DFT results

| compound | theory | remark | E_step − E_terrace (adatom at the lower step edge) [eV] |
|---|---|---|---|
| one adsorbed palladium atom at a step with a triangular microfacet (B type) on the (111) surface of aluminum | PBEsol | the adatom is metastable, as it's lower once it enters or rearranges the surface | -0.962 |
| isolated Ir adatom at an Co-alloyed B-type step edge on Ir(111) (Co in alternate edge sites) | PBEsol | the adatom is metastable, as it's lower once it enters or rearranges the surface; the added element's arrangement is assumed | -1.045 |
| Sb adatom at a close-packed V(110) step | PBEsol | - | -0.881 |
| one adsorbed bismuth atom at a step with a triangular microfacet (B type) on the (111) surface of palladium | r2SCAN+rVV10 | the slab's magnetism may be an artefact | -0.868 |